Computed values

K2Mo3As3 (P-6m2, #187), vanadium on the molybdenum site (site 2 of 2), substitution level 1/12
functional: PET-OMat-S (machine-learned potential)
substitutional energy: -0.03 eV

ordered In0.5Ga0.5N (Pm, #6), Zn_In center (site 2 of 3), substitution level 1/6
functional: r2SCAN+SOC
remark: doubtful: it includes the strain energy of another functional's geometry
substitutional energy: 1.21 eV

Ru5Rh7 (P2/m, #10), Au_Rh center (next to 5 Rh and 7 Ru), substitution level 1/14
functional: PET-OMat-S (machine-learned potential)
substitutional energy: 0.90 eV

ZrNbSi2As2 (P4mm, #99), W_Zr center, substitution level 1/4
functional: PET-MAD-S 1.6 (machine-learned potential)
substitutional energy: 2.11 eV

Ag6ZnGa (P4/mmm), Ge substituting for Ga, 1 in 4
functional: r2SCAN meta-GGA
substitutional energy: 0.59 eV

GaS (R-3m), Hf substituting for Ga, 1 in 14
functional: MACE-MPA-0+D3(BJ) (machine-learned potential)
substitutional energy: -0.24 eV

rhombohedral bismuth, Sn_Bi center, substitution level 1/32
functional: HSE06 hybrid DFT
remark: doubtful: it includes the strain energy of another functional's geometry
substitutional energy: 0.37 eV

D024 TiPt3, Mg_Ti center (site 2 of 2), substitution level 1/12
functional: optB88-vdW
remark: doubtful: it includes the strain energy of another functional's geometry
substitutional energy: 0.43 eV

Ca4MgGa3 (P4/mmm, #123), Ge_Ga center (site 1 of 3), substitution level 1/12
functional: MACE-MPA-0 (machine-learned potential)
substitutional energy: -0.21 eV

delta′-dititanium nitride, Mo_Ti center, substitution level 1/20
functional: mBEEF
remark: doubtful: it includes the strain energy of another functional's geometry
substitutional energy: 1.48 eV

Sc3In2GaN6 (P-3m1), C substituting for N (next to 3 Ga and 3 In), 1 in 18
functional: SevenNet-l3i5+D3(BJ) (machine-learned potential)
substitutional energy: 2.34 eV

Y4PSe2S (P2/m, #10), Br_S center, substitution level 1/4
functional: DFT-LDA
remark: doubtful: it includes the strain energy of another functional's geometry
substitutional energy: 2.08 eV